Calculated properties

With PBEsol+D3, we obtain for I4BrF3 [Imm2] a bulk modulus of 22 GPa.

Calculations on PdPt2In3 [P-3m1] with HSE yield a bulk modulus of 142 GPa.

Calculations on ZnVO3 [Cmcm] with PET-OMat-S (machine-learned potential) yield a bulk modulus of 118 GPa.

Calculations on CaVMnP2 [I-4m2] with GGA-PBEsol yield a bulk modulus of 77 GPa.

With PET-OMAD-S (machine-learned potential), we obtain for ZrSnS2Se2 [Imm2] a bulk modulus of 37 GPa.

With HSE06+D3(BJ), we obtain for Hf3S4Te2 [P3m1] a bulk modulus of 41 GPa.

Calculations on Sn4MgS5 [R-3m] with GGA-PBEsol yield a bulk modulus of 63 GPa.

With Stillinger-Weber (force field), we obtain for HgZn5S3Se3 [P3m1] a bulk modulus of 76 GPa.

Calculations on Zr4CuGa [I422] with GGA-PBEsol yield a bulk modulus of 117 GPa.

Calculations on Zr2P2O [C2/m] with MACE-MPA-0 (machine-learned potential) yield a bulk modulus of 78 GPa.

With GGA-PBEsol, we obtain for CaVPt2Sn [I-4m2] a bulk modulus of 127 GPa.

With HSE, we obtain for MgZrZn [P4/nmm] a bulk modulus of 65 GPa.

With GGA-PBEsol, we obtain for beta-PdCu a bulk modulus of 185 GPa.

Calculations on LaCu2Si3 [P6/mmm] with r²SCAN yield a bulk modulus of 113 GPa.

With HSE, we obtain for TaIrSi [F-43m] a bulk modulus of 237 GPa.

Calculations on Hf4Ir4Bi3Sb [P-43m] with MACE-MPA-0 (machine-learned potential) yield a bulk modulus of 149 GPa.